{"formula": "AlB2-type titanium diboride", "case": "(11-20) surface plane, t_film = 7.5 Å", "xc": "r2SCAN meta-GGA", "E_vac − EF [eV]": 4.6, "experiment": "TiB2 (P6/mmm): work function 3.88 eV (thermionic constant term, thermionic emission)"}